Simulation summary

Q: What does DFT (PBEsol) give for a (100) film of FeCo2Ni2 (about 11 Å thick (on the ordered crystal's own axes))?
A: The density of states within about 0.2 eV of the Fermi energy is 1.163 states/eV per atom, the degree of spin polarisation around E_F is -71.67 % and the maximum spin magnetic moment on a single atom is 2.633 μB.

Q: What does DFT-LDA give for the (100) facet of δ-TaNi₃ (d_slab = 8.5 Å)?
A: The density of states within about 0.2 eV of the Fermi energy is 0.709 states/eV per atom.

Task: estimate the DFT (PBEsol) result for TaNb3Ru4 in Cmmm.
Answer: density of states within about 0.2 eV of the Fermi energy 0.851 states/eV per atom, Hill shear modulus 94.22 GPa and polycrystalline Young's modulus (Hill) 252.1 GPa

Task: estimate the DFT (PBEsol) result for the (110) facet of tetragonal Fe₃Co₂Al intermetallic in P4/mmm (d_slab = 7.9 Å).
Answer: density of states within about 0.2 eV of the Fermi energy 0.961 states/eV per atom, degree of spin polarisation around E_F -53.79 % and maximum spin magnetic moment on a single atom 2.865 μB

Q: What does DFT (PBE) give for the (110) facet of orthorhombic ScTaGaAl intermetallic in Pmm2 (d_slab = 9.4 Å)?
A: The density of states within about 0.2 eV of the Fermi energy is 0.770 states/eV per atom.

Task: estimate the DFT-LDA result for the (101̄0) facet of L11 PtCu (d_slab = 6.3 Å).
Answer: density of states within about 0.2 eV of the Fermi energy 0.813 states/eV per atom

Task: estimate the AM05 result for the (0001) facet of D019 Ti₃Sn in P6₃/mmc (d_slab = 4.8 Å).
Answer: density of states within about 0.2 eV of the Fermi energy 2.019 states/eV per atom

Q: What does DFT (PBE) give for Hf2S in P63/mmc?
A: The density of states within about 0.2 eV of the Fermi energy is 0.406 states/eV per atom.